DFT results

Crystal; Case; Method; Remark; Thermodynamically stable charge state across the entire band gap of Si [e]
Si dangling bond (backed by three O) near the interface of SiO2 on Si(001) under 1.5% biaxial tension; 3.6 Å into the amorphous SiO2 from interface 2; r²SCAN; "one site in one model; shallow levels aren't counted"; 0.00